Computed values

At the PET-OMAD-S (machine-learned potential) level, ZrSi₃O₈ (Cmmm) shows a cell volume per atom of 9.0 Å3/atom.
According to GGA-PBE, MgPbSn₂O₆ (R3) has a cell volume per atom of 13.3 Å3/atom.